[r2SCAN] KNbS3 [Amm2] (remark: doubtful: it relaxed to a cell whose proportions differ from the given one's by over 8%): V/N = 25.2 A^3/atom
[PBEsol] Cu2NiO4Si [P2/m, monoclinic], uniaxial [001] strain of +0.8%: V/N = 9.9 A^3/atom
[LDA] InTi3Zn2 [P4/mmm, tetragonal]: V/N = 15.4 A^3/atom
[optB88-vdW] Cu2Na [Fd-3m, cubic]: V/N = 16.0 A^3/atom
[HSE03] CInTa3 [Cmcm, orthorhombic]: V/N = 16.0 A^3/atom
[LDA] Br6GeK2Pb [R3, rhombohedral], at 1.5 GPa: V/N = 30.8 A^3/atom
[r2SCAN] ScZrP2 [R-3m]: V/N = 18.6 A^3/atom
[MS-B86bl] Sr2NiZnN [P4/mmm]: V/N = 21.7 A^3/atom